Calculated properties

tetragonal Ag1 Cu1 Mg2 Sb2 in I4̄c2 by r2SCAN meta-GGA → magnetic moment 0.0 μB/atom
trigonal Lu2 O2 Te1 in P3̄m1 by r2SCAN meta-GGA → magnetic moment 0.0 μB/atom
cubic Co2 Sb1 V1 in Fm3̄m by r2SCAN meta-GGA → magnetic moment 1.0 μB/atom
rhombohedral O7 Sr9 in R3̄m by DFT (PBEsol) → magnetic moment 0.0 μB/atom
rhombohedral Bi3 Li5 Mg1 Sr1 in R3m by HSE06+D3 → magnetic moment 0.0 μB/atom
monoclinic Ba4 Ca1 Co2 N4 in P2₁/c by r2SCAN meta-GGA (remark: the magnetic order is undecided) → magnetic moment 0.4 μB/atom
tetragonal Cs4 I2 O1 in I4/mmm by r2SCAN+rVV10 → magnetic moment 0.0 μB/atom
Pt5SeS4 in P42/m by r2SCAN meta-GGA → magnetic moment 0.0 μB/atom